{"compound": "FeGa8Si7O28", "space_group": "P1", "system": "(11-1) surface", "method": "DFT (r2SCAN)", "remark": "may be polar", "specific surface energy [J/m^2]": 1.13}
{"compound": "LiIrAl2", "space_group": "Fm-3m", "system": "(331) surface", "method": "DFT (r2SCAN)", "specific surface energy [J/m^2]": 1.48}
{"compound": "Ca3PdN", "space_group": "Pnma", "system": "(101) surface", "method": "DFT (r2SCAN)", "specific surface energy [J/m^2]": 0.74}
{"compound": "DyTaN2", "space_group": "Pnma", "system": "(014) surface", "method": "DFT (r2SCAN)", "specific surface energy [J/m^2]": 2.05}
{"compound": "Zn2Sn2AsP3", "space_group": "C2", "system": "(10-1) surface", "method": "DFT (r2SCAN)", "specific surface energy [J/m^2]": 0.87}
{"compound": "SnGe2Si", "space_group": "I-42d", "system": "(110) surface", "method": "DFT (r2SCAN)", "specific surface energy [J/m^2]": 1.08}
{"compound": "Cu2Al2Te3S", "space_group": "C2", "system": "(11-1) surface", "method": "r2SCAN+rVV10", "specific surface energy [J/m^2]": 0.54}
{"compound": "D019 Fe3Ga", "space_group": "P63/mmc", "system": "(11-20) surface", "method": "DFT (r2SCAN)", "specific surface energy [J/m^2]": 2.03}